Within r2SCAN, Na2CaUS4 in I-4m2 is found to have a maximum spin moment within an atomic sphere of 1.92 μB. Within r2SCAN shifted to the HSE06 gap, BaW2TeO9 in P21 is found to have a long-wavelength index of refraction of 2.10, an electronic contribution to the dielectric constant of 4.41, a n(589 nm) of 2.16, a long-wavelength refractive-index anisotropy of 0.077, a 589 nm birefringence of 0.089 and an Abbe number (νd) of 27. BiSc6As2Se3 in C2/m, #12 was studied in r2SCAN, where its unscreened free-electron (Drude) plasma energy equals 3.31 eV, its lowest principal unscreened plasma frequency equals 2.48 eV, its energy of the lowest plasmon mode equals 17.47 eV, its absorptance averaged over the solar spectrum in the opaque limit equals 59 %, its daylight transmission at 10 nm thickness equals 46 % and its hyperbolic spectral bandwidth Δ(ħω) equals 0.00 eV. Ru4HfY3 in R-3m, #166 was studied in r2SCAN, where its NN Hf–Ru separation equals 2.80 Å and its NN Y–Ru separation equals 2.80 Å. PuCs2O3 in Cmc2_1, #36 was studied in r2SCAN+U, where its average Bader volume of Cs equals 35.1 Å³, its average Bader volume of Pu equals 19.0 Å³ and its average Bader volume of O equals 18.1 Å³. Cs3RbCo2Br8 in P-3m1 was studied in r2SCAN+U+rVV10, where its energy separation to the next valence band of the same spin equals 0.00 eV. Within r2SCAN+U+rVV10, CrIn2ZnCl6 in Cm, #8 is found to have a NN Zn–Cl separation of 2.19 Å, a NN Cr–Cl separation of 2.34 Å and a NN In–Cl separation of 2.97 Å. Pt2Pd3Sb2 in C2/m, #12 was studied in r2SCAN, where its ΔHf equals -0.3 eV/atom.